Calculated properties

## cubic Ag1 Mg2 Zn1 (Fm-3m)
r²SCAN results
remark: without LO-TO splitting
highest zone-center phonon frequency: 243 cm-1